First-principles data

substitutional Ir on the Ta site in amorphous Ta2N, averaged over the different sites by RPBE on r²SCAN geometries (remark: not checked against measurements; a learned potential made the glass; other atoms move most in some hops; some hops don't start from their lowest state; sites were chosen for an easy hop of the host's atom) => vacancy exchange barrier with a neighboring Ta vacancy 0.57 eV
monoclinic HfO2, As_{O} defect, O_3c site, defect charge -1, off-site relaxation of As by DFT (r2SCAN) => smallest eigenvalue of the on-site force-constant matrix of As 10.1 eV/Å², on-site IFC of As (intermediate axis) 12.3 eV/Å², on-site IFC of As (stiffest axis) 32.7 eV/Å²
hexagonal GaN, As_{N}–O_{N} pair, charge +1, atom: Ga with 2 N at 1.91 Å, 1 O at 2.02 Å and 1 As at 2.25 Å, 2.0 Å from the defect by HSE06 ΔSCF on r²SCAN geometries (remark: such values missed their lab check, which had only other elements) => Ga 2p BE shift vs. pristine crystal 0.78 eV
the reaction HiPr-amd* → iPr-amd* + H* on Co/Si-terminated CoSi(100), HiPr-amd: N,N'-diisopropylacetamidine, iPr-amd: N,N'-diisopropylacetamidinate by optB88-vdW//rev-vdW-DF2 (remark: the same calculation in rev-vdW-DF2 missed its lab check) => barrier height from the adsorbed reactant to the transition state 0.63 eV, transition-state energy relative to the gas-phase reactant -1.36 eV